Simulation summary

- the gas-phase protolysis Ru(Me-amd)2(CO)2 + CH3OH → Ru(Me-amd)(CH3O)(CO)2 + HMe-amd, HMe-amd: N,N'-dimethylacetamidine, Me-amd: N,N'-dimethylacetamidinate: transition-state theory with Eckart tunneling on r2SCAN-D4//ωB97X-D3(BJ) (remark: the same calculation in ωB97M-V missed its lab check on rates) log₁₀ of the second-order rate constant (cm³ molecule⁻¹ s⁻¹) in the infinite-pressure limit at 100 °C -20.8, log₁₀ of the second-order rate constant (cm³ molecule⁻¹ s⁻¹) in the infinite-pressure limit at 200 °C -18.1, log₁₀ of the second-order rate constant (cm³ molecule⁻¹ s⁻¹) in the infinite-pressure limit at 300 °C -17.2, log₁₀ of the second-order rate constant (cm³ molecule⁻¹ s⁻¹) in the infinite-pressure limit at 400 °C -16.8